single Mo atom adsorbed on the bare Ta-terminated θ-TaN(0001) surface by r²SCAN+rVV10 (remark: this method missed its lab check on metal adatoms; the program warned about an electronic state; the slab's magnetism may be an artefact) → adsorption energy from the free atom (negative if bound) -4.982 eV
the gas-phase dissociative ionization e⁻ + GeMe2(CF3) → GeMe(CF3) + CH3⁺ + 2 e⁻ by r²SCAN-D4//ωB97X-D3(BJ) (remark: not checked against measurements) → thermochemical threshold energy at 0 K 12.22 eV
elementary step N(CH3)2* → CH3NCH2* + H* at the Al/Rh-terminated (110) surface of RhAl by rev-vdW-DF2 → C-H distance in the transition state (breaking bond) 1.56 Å, magnitude of the transition state's imaginary frequency (rigid slab) 807 cm-1, net Bader charge on the adsorbate in the transition state -0.70 e, zero-point correction to the forward barrier -0.13 eV
bare WC(0001), ending in W, reaction SiMe3(NMe2) → SiC4H12N* + CH3* (SiMe3(NMe2) = (dimethylamino)trimethylsilane), in-plane cell area 0.88 nm² by r²SCAN+rVV10 (remark: this method missed its lab check on barriers) → transition-state energy (relative to the separated reactants) -0.71 eV
gaseous methylaluminium (AlMe), Al atom (bonded to C), isolated molecular species by HSE06 ΔSCF on r²SCAN+rVV10 geometries (remark: its lab check passed, but lacked some of these elements) → core-level Al 2p3/2 binding-energy shift (relative to Al bonded to 3 Cl in gaseous AlCl3) -1.83 eV
gaseous InMe(hfac), name: (hexafluoroacetylacetonato)(methyl)indium by ωB97X-D3(BJ) → In-C distance (center to ligand) 2.176 Å, In-O distance (center to ligand) 2.221 Å, C-In-O angle 103 degrees, O-In-O angle 81 degrees
Cl atom transfer from adsorbed MoOCl3 to the Si-terminated Mo3Si(110) surface, leaving MoOCl2* by harmonic transition-state theory on RPBE//rev-vdW-DF2 → log10 of the forward rate constant in s⁻¹ (200 °C) 13.0, log10 of the forward rate constant in s⁻¹ (300 °C) 13.1, log10 of the forward rate constant in s⁻¹ (400 °C) 13.1, log10 of the backward rate constant in s⁻¹ (300 °C, per site at unit coverages) 8.0, log10 of the reaction probability per collision from the gas (300 °C) 0.0
bare ruthenium(0001), reaction [C3H8N]* + HfCp(NMe2)3 → NMe2* + [C3H8N]Hf(C5H5)(NMe2)2* (HfCp(NMe2)3 = (cyclopentadienyl)tris(dimethylamido)hafnium) at a full inhibitor layer of trimethylamine (bound by NMe3 → C3H8N* + ½ H2; 3.2 per nm²), less one molecule per cell,, supercell area 1.57 nm², p_gas = 10 Pa by transition-state theory on r²SCAN+rVV10 (remark: not checked against measurements; a product has no bond to the surface, and might desorb; an unconfirmed saddle; the product can fall back, so it assumes a further step that takes 1 s; with estimated vibrations) → log10 of the net rate per site in s⁻¹, ignoring competing reactions (150 °C) -17.2, log10 of the net rate per site in s⁻¹, ignoring competing reactions (250 °C) -17.9, log10 of the net rate per site in s⁻¹, ignoring competing reactions (350 °C) -18.2
amorphous 1:1:2 indium-gallium-zinc oxide, In atom (neighbours O at 2.06, 2.10, 2.11, 2.17 and 2.17 Å; nearest metal Zn at 3.07 Å; 4.1 Å from the defect) at an O vacancy (charge +1; the missing O was bonded to 3 In and 1 Zn; nearest metals In at 2.0 Å, Zn at 2.0 Å, In at 2.4 Å, In at 2.8 Å and Zn at 3.7 Å) by LAK on r²SCAN geometries (remark: a learned potential made the glass; this form is never the stable one in HSE06) → net s spin on the atom (in its PAW sphere) 0.005 electrons, net p spin on the atom (in its PAW sphere) 0.002 electrons, net d spin on the atom (in its PAW sphere) 0.001 electrons
a bilayer of WSSe (Se-W-S from the bottom) on MoSSe (S-Mo-Se from the bottom) in AbA AbA stacking, sites lettered from the bottom, anions in capitals, strained to a common lattice by optB86b-vdW (remark: not checked against measurements) → electrostatic potential step (vacuum above minus below) 40.1 mV
dissociative (e,2e) reaction of gas-phase Mn(O2CH)2 leading to neutral Mn(O2CH) and structurally rearranged O2CH⁺ by ωB97M-V//ωB97X-D3(BJ) (remark: not checked against measurements) → thermochemical threshold energy at 0 K 12.48 eV
rock-salt magnesium oxide, N_{O}, charge state -1 by r2SCAN → displacement of N from the lattice site 0.00 Å
amorphous In-Ga-Zn oxide (In:Ga:Zn = 1:3:6), O atom (bonded to 1 Ga and 3 Zn; 2.90 Å from the defect) at interstitial H (charge +1; as a hydroxyl; nearest metals Zn at 2.5 Å, Zn at 2.5 Å, Zn at 2.5 Å, In at 2.6 Å and Zn at 3.1 Å) by r2SCAN (remark: not checked against measurements; a learned potential made the glass; without the cell's charged background, about 0.2 eV higher per unit of positive charge; with the core hole its sign may differ) → initial-state O 1s binding-energy shift (relative to its element's mean in the defect-free film) 0.43 eV, initial-state O 1s binding-energy shift (relative to the same atom without the defect) 0.18 eV
InSb [F-43m], Bi on Sb's site at the intrinsic stacking fault on (111), charge 0 by PBEsol on rescaled r²SCAN geometries (VASP) (remark: not checked against measurements) → segregation energy (on the site nearest the fault plane, negative if bound) -0.002 eV, segregation energy (on the lowest site near the fault, negative if bound) -0.005 eV
dissociation of adsorbed AlF into adsorbed Al and adsorbed F on Al/Ni-terminated NiAl(110) by rev-vdW-DF2 (remark: this method missed its lab check) → activation barrier from the adsorbed reactant 1.30 eV, energy of the transition state relative to the gas-phase reactant -0.86 eV
bare Co(0001), reaction HfCl4 → HfCl3* + Cl*, 0.84 nm² cell, gas at 10 Pa by transition-state theory on r²SCAN+rVV10 (remark: this method missed its lab check on sticking probabilities) → Arrhenius activation energy of the reaction from the adsorbed state (250 °C) 0.13 eV, log10 of the prefactor of the reaction from the adsorbed state in s⁻¹ (250 °C) 12.3, log10 of the rate constant of the reaction from the adsorbed state in s⁻¹ (250 °C) 11.1, log10 of the reverse rate constant in s⁻¹ (250 °C) 10.4, log10 of the forward rate per site in s⁻¹, ignoring the reverse reaction (250 °C) 4.1
polar orthorhombic (Pca21) Hf0.25Zr0.75O2 with uncompensated vacancies on 4.69% of the O sites, stress-free, one quasi-random Zr24Hf8O61 cell, uniform polarization reversal with oxygen crossing the cation planes, through Pbcm by LDA (remark: the same calculation in r2SCAN+rVV10 missed its lab check; real films switch at far lower fields) → intrinsic coercive field from the path's steepest slope (forward) 12.0 MV/cm, intrinsic coercive field from the path's steepest slope (backward) 11.7 MV/cm
MFM capacitor at 0 V (ferroelectric: tetragonal P4mm PbTiO3 (001), both electrodes: Pt (001)), 17 cation planes thick, ending in PbO, fcc Pt strained to fit the film, abrupt single-domain model, with La in place of all the outermost cations at its top interface, polarized away from the top interface by PBEsol on r²SCAN+rVV10 geometries (remark: not checked against measurements; a band edge is near the Fermi level in r2SCAN+rVV10, so carriers may spill into the film) → shift of the top interface's electron barrier from the stoichiometric interface's 0.43 eV
solution-phase process H2O + [PH(O)2F]⁻ → HF + [PH(O)2(OH)]⁻ (solvent: water), non-ionized species at 1 mol·L⁻¹ in pure water, solvent not modeled explicitly by r²SCAN-D4/SMD//B3LYP-D4 (remark: checked against only a few measurements; the continuum hydrates HF too weakly) → Gibbs energy of reaction at 25 °C 32.3 kJ/mol
gaseous GeF⁻, triplet, anion of: fluorogermylidyne radical by ωB97X-D3(BJ) → Ge-F distance 1.854 Å
V_O defect in the interface region of SiO2 on Si(110), depth 0.6 Å in a-SiO2 from interface 2, site with 2 Si bonds, Fermi level at the Si valence-band maximum, referenced to O2 molecules by HSE06 (remark: one site in one model; not converged with the cell's size; not checked against measurements) → formation energy (charge +2) 7.01 eV
the reaction SiH3N(C(CH3)(NCH3))(CH3)* → Me-amd* + SiH3* on Ni-terminated δ-Ni2Si(100) (axes b < a < c), Me-amd: N,N'-dimethylacetamidinate by rev-vdW-DF2 (remark: not checked against measurements) → reaction energy (each species adsorbed separately) -0.40 eV
gaseous BiH3, name: bismuth trihydride by binary-encounter-Bethe (BEB) theory on Hartree-Fock orbitals with an ωB97M-V threshold (remark: not checked against measurements) → total electron-impact ionization cross section at 70 eV 6.16 Å², total electron-impact ionization cross section at 100 eV 5.56 Å², total electron-impact ionization cross section at 200 eV 3.96 Å², total electron-impact ionization cross section at 500 eV 2.14 Å², total electron-impact ionization cross section at 1000 eV 1.25 Å²
amorphous Si3N4 with 4.3 NH2 and 4.3 NH per nm², carrying the product of N-H* + RuCp2 → N-Ru(C5H5)* + CpH, reaction Ru(C5H5)* + H2 → RuH* + CpH, 1.16 nm² cell by HSE06-D3(BJ)//r²SCAN+rVV10 (remark: not checked against measurements; its edge-sharing tetrahedra may be unusually reactive; one patch of a glass that a learned potential made; the reference surface relaxed to a lower form; the slab has a lower form; the surface rearranged as it relaxed) → reaction energy (from the separated reactants to the separated products) 2.83 eV